Simulation summary

Compound & Space group & Functional & Average volume per atom [Å^3/atom] \\
\hline
rhombohedral KCr$_2$O$_2$N & R$\bar{3}$m, no. 166 & r²SCAN & 11 \\